Calculated properties

With r²SCAN, we obtain for Br in Ir at 400 K an intergranular segregation free energy of -1.852 eV, a grain boundary segregation energy for the lowest-energy site of -2.271 eV and a lattice volume expansion per solute atom of 5.368 Å³. Calculations on an amorphous Ho₀.₈Ta₀.₂O₁.₇/GaN gate stack with dielectric-dependent PBE0 (remark: a learned potential made the glass; 4f levels left out) yield a calculated energy gap of the insulator of 5.861 eV. With r2SCAN+rVV10, we obtain for ZrIr₃(100) grown on PbS(100) a minimum atom–atom distance between film and substrate of 2.27 Å and an interface dipole of 0.46 eV. With r2SCAN+rVV10 with HSE06 band edges, we obtain for B₆As(10-11) on top of Zn₂V₂O₇(110) a VBO (B₆As relative to Zn₂V₂O₇) of 1.57 eV and a CBO (B₆As relative to Zn₂V₂O₇) of 1.51 eV. With r²SCAN, we obtain for TiAl on GaAs(110) an interfacial energy of 0.02 J/m2. Calculations on Pd(100) grown on zinc-blende BN(110) with r2SCAN+rVV10 yield a minimum atom–atom distance between film and substrate of 2.09 Å and an interface dipole of -0.15 eV. With r²SCAN, we obtain for Ga_Ge at the GeO₂/Ge(111) heterointerface (sheet concentration of 1.79×10¹⁴ atoms/cm²) (remark: includes band bending; an idealized interface; this method failed its lab check) an electron potential energy step due to the dopant, GeO₂ side minus Ge side of 0.44 eV. Calculations on the amorphous HfO₂–crystalline Hf₃NbN₄ interface with r²SCAN (remark: a learned potential made the glass; this method failed its lab check) yield an effective work function (EWF) of 3.419 eV. Calculations on the amorphous ZrO₂–crystalline Zr₃TiN₄ interface with r²SCAN (remark: a learned potential made the glass; this method failed its lab check) yield an effective work function (EWF) of 3.514 eV. Calculations on the InGaP (In fraction 0.8125)/InP heterojunction, (110) orientation, at the in-plane lattice constant of InP with HSE06 with spin–orbit coupling yield a CBO (InP relative to In₀.₈₁₂₅Ga₀.₁₈₇₅P) of 0.024 eV, a VBO (In₀.₈₁₂₅Ga₀.₁₈₇₅P relative to InP) of 0.051 eV, a calculated band gap Eg of In₀.₈₁₂₅Ga₀.₁₈₇₅P of 1.310 eV and a calculated band gap Eg of InP of 1.384 eV. With r²SCAN, we obtain for the interface between La and GaN(0001) an interfacial energy of -0.53 J/m2. With r2SCAN+rVV10, we obtain for Pnma Cr3C(010) on P42/mnm GeO2(101) a minimum atom–atom distance between film and substrate of 1.84 Å and an interface dipole of -0.32 eV. Calculations on PtBi on InGaAs2(110) with r2SCAN with HSE06 band edges (remark: this method failed its lab check) yield a Schottky barrier Φn of -0.02 eV and a Schottky barrier Φp of 0.54 eV. Calculations on the amorphous HfO₂–crystalline HfW interface, with 4.5 interfacial O atoms per nm² with r²SCAN (remark: a learned potential made the glass) yield a work function of the metal surface exposed by separating the interface of 4.580 eV and an unrelaxed work of separation of 3.151 J/m2. Calculations on 1L-SnSe₂ contacted by TaC(100) with r2SCAN+rVV10 (remark: the sheet didn't stay whole) yield an unrelaxed work of separation W_sep of 1.313 J/m2, an equilibrium interlayer distance deq of 2.697 Å, a work function Φ of the contact of 3.684 eV and a vacuum level shift on adding the 2D layer of 1.374 eV. With a dielectric-dependent hybrid with spin–orbit coupling, we obtain for the β-(Al0.25Ga0.75)2O3/β-(Al0.75Ga0.25)2O3 heterojunction, (−201) orientation, at the in-plane lattice constant of β-(Al0.75Ga0.25)2O3 (remark: this method failed a lab check: barrier for holes) a VBO (β-(Al0.25Ga0.75)2O3 relative to β-(Al0.75Ga0.25)2O3) of 0.337 eV.